Computed values

We ran DFT-r2SCAN on an O atom (neighbours Zn at 1.97 Å (which has 4 O), Zn at 2.00 Å (4 O), Zn at 2.03 Å (4 O), Zn at 2.15 Å (4 O); 2.53 Å from the defect) at an O vacancy (charge +2; the missing O was bonded to 4 Zn; nearest metals Zn at 2.2 Å, Zn at 2.4 Å, Zn at 2.5 Å, Zn at 2.8 Å and Zn at 3.5 Å) in a-InZnO (In:Zn = 1:3) (remark: such values missed their lab check; a learned potential made the glass) and found that its ¹⁷O quadrupole coupling constant (C_Q) is -2.09 MHz and its asymmetry parameter of the nuclear quadrupole interaction is 0.65. We ran DFT-r2SCAN on an O atom (neighbours Ga at 1.84 Å (which has 4 O), Zn at 1.91 Å (4 O), Zn at 1.97 Å (5 O), In at 2.63 Å (4 O); H at 2.05 Å; 2.05 Å from the defect) at an O vacancy with one H 3.1 Å away (charge -1; as H on metal; the missing O was bonded to 1 In, 2 Ga and 1 Zn; the metals nearest to the vacant site are Zn at 1.6 Å, In at 2.0 Å, Ga at 2.3 Å, In at 3.2 Å and Ga at 3.4 Å) in a-InGaZnO4 at a low density of 5.24 g/cm³ (remark: such values missed their lab check; a learned potential made the glass; it may ionize in a larger cell; metals trap two of the electrons, and in HSE06 such forms are almost never as stable as charge +1; the sign means little, as η is near 1) and found that its ¹⁷O quadrupole coupling constant (C_Q) is 2.98 MHz and its asymmetry parameter of the nuclear quadrupole interaction is 0.89. We ran LAK on r2SCAN geometries on an O atom (bonded to 1 In and 2 Ga; 3.73 Å from the defect) at interstitial H (charge +1; as a hydroxyl; nearest metals Ga at 2.5 Å, In at 2.7 Å, Zn at 2.7 Å, Zn at 2.7 Å and Zn at 2.9 Å) in amorphous phase of In-Ga-Zn-O with 1:1:2 cation stoichiometry (remark: such values missed their lab check; a learned potential made the glass) and found that its ¹⁷O quadrupole coupling constant (C_Q) is 4.56 MHz. When an O atom (bonded to 2 In and 2 Zn; 2.90 Å from the defect) at an O vacancy (charge +2; the missing O was bonded to 1 In and 2 Zn; nearest metals In at 2.2 Å, Zn at 2.3 Å, Zn at 2.5 Å, In at 3.2 Å and In at 3.7 Å) in a-InZnO (In:Zn = 5:1) is calculated with HSE06 on r2SCAN geometries (remark: such values missed their lab check; a learned potential made the glass), the ¹⁷O quadrupole coupling constant (C_Q) is 2.98 MHz. We ran DFT-r2SCAN on an O atom (bonded to 3 In and 1 Zn; 2.63 Å from the defect) at interstitial H (charge -1; as a hydroxyl; nearest metals In at 2.5 Å, In at 2.5 Å, In at 2.7 Å, Zn at 2.8 Å and In at 2.9 Å) in a-InZnO (In:Zn = 1:1) (remark: such values missed their lab check; a learned potential made the glass; it may ionize in a larger cell; metals trap two of the electrons, and in HSE06 such forms are almost never as stable as charge +1) and found that its ¹⁷O quadrupole coupling constant (C_Q) is 2.12 MHz and its asymmetry parameter of the nuclear quadrupole interaction is 0.39. When an O atom (of a hydroxyl; neighbours Ga at 2.00 Å (which has 5 O), In at 2.17 Å (6 O), In at 2.43 Å (5 O); H at 0.981 Å; 0.98 Å from the defect) at an O vacancy holding two H (charge +2; as one H on metal and a hydroxyl; the missing O was bonded to 3 Ga; nearest metals Ga at 1.9 Å, Ga at 2.2 Å, Ga at 2.3 Å, In at 3.5 Å and Ga at 3.7 Å) in a-InGaO (In:Ga = 1:5) is calculated with DFT-r2SCAN (remark: such values missed their lab check; a learned potential made the glass), the ¹⁷O quadrupole coupling constant (C_Q) is 5.20 MHz and the asymmetry parameter of the nuclear quadrupole interaction is 0.75. When an O atom (bonded to 3 In and 1 Ga; 2.66 Å from the defect) at an O vacancy holding one H (charge +1; as H on metal; the missing O was bonded to 2 In and 2 Ga; nearest metals Ga at 1.9 Å, In at 2.3 Å, Ga at 2.4 Å, In at 2.5 Å and Ga at 3.4 Å) in a-InGaO (In:Ga = 3:1) is calculated with HSE06 on r2SCAN geometries (remark: such values missed their lab check; a learned potential made the glass; the structure isn't a minimum in HSE06; includes a lasting rearrangement of the glass), the ¹⁷O quadrupole coupling constant (C_Q) is -4.16 MHz. When an O atom (bonded to 3 Ga at 1.88 to 1.95 Å) in amorphous Ga-Zn oxide (Ga:Zn = 5:1) (defect-free, quenched sample 4) is calculated with HSE06 on r2SCAN geometries (remark: such values missed their lab check; a learned potential made the glass), the ¹⁷O quadrupole coupling constant (C_Q) is 6.39 MHz.